Computed values

* (010)-oriented orthorhombic Hf3Rh2PdGaAl2 surface [#38], d_slab = 18.6 Å: PBEsol work function 4.28 eV
* (010)-oriented orthorhombic dimanganese boride surface [#70], d_slab = 3.5 Å: LDA work function 3.91 eV
* (001)-oriented orthorhombic La3PAs2 surface [#71], d_slab = 12.9 Å: BEEF-vdW work function 3.68 eV
* (10-10)-oriented hexagonal ScV2B6 surface [#191], d_slab = 9.1 Å: PBEsol work function 5.41 eV